Compound	System	Theory	Remark	Result
amorphous InZnO_x (In/Zn = 1/1)	O atom (of those within 4 Å) whose 1s level changes most at interstitial H (charge -1)	LAK ΔSCF on r2SCAN geometries	not checked against measurements; a learned potential made the glass; some sites may ionize in a larger cell; some sites aren't minima in HSE06; some sites include a lasting rearrangement of the glass; most sites probably have a lower form	1σ width of the O 1s core-level shift (CLS) distribution for 29 sites 0.34 eV
amorphous In-Ga-Zn-O (In:Ga:Zn = 1:3:6)	hydroxyl's O at interstitial H (charge -1; with two electrons trapped on metals)	r2SCAN ΔSCF	a learned potential made the glass; some sites may ionize in a larger cell; some sites include a lasting rearrangement of the glass; most sites are probably less stable than at charge +1	1σ width of the O 1s core-level shift (CLS) distribution for 32 sites 0.57 eV
low-density a-InGaZnO4 model with ρ = 5.53 g·cm⁻³	hydroxyl's O at interstitial H (charge +1)	LAK ΔSCF on r2SCAN geometries	a learned potential made the glass; some sites aren't minima in HSE06; some sites include a lasting rearrangement of the glass	1σ width of the O 1s core-level shift (CLS) distribution for 37 sites 0.44 eV